Calculated properties

LaGeN2F in Cmcm by GGA-PBEsol -> bulk modulus 55 GPa
NaGaAsH in P3m1 by GGA-PBEsol -> bulk modulus 35 GPa
LiLu2O3H in Immm by GGA-PBEsol -> bulk modulus 164 GPa
InB2N2P in P3m1 by HSE06+D3(BJ) (remark: doubtful: it relaxed to a cell whose proportions differ from the given one's by over 8%) -> bulk modulus 86 GPa
Fe2AlSi2 in P-3m1 by MACE-MPA-0 (machine-learned potential) -> bulk modulus 180 GPa
MgHgZn2Se4 in I-42m by GGA-PBEsol -> bulk modulus 56 GPa
MnGaP2O8 in C2 by PET-OMat-S (machine-learned potential) -> bulk modulus 20 GPa
La2Rh in P-3m1 by HSE -> bulk modulus 22 GPa
Sn4TeSeS6 in R3m by PET-OMAD-S (machine-learned potential) -> bulk modulus 37 GPa
Cd4SeO3 in P-43m by PET-OMat-S (machine-learned potential) -> bulk modulus 74 GPa
RbSnAlF6 in P1 by GGA-PBEsol -> bulk modulus 21 GPa
Cu3PdNi4 in R-3m by MACE-MPA-0 (machine-learned potential) -> bulk modulus 164 GPa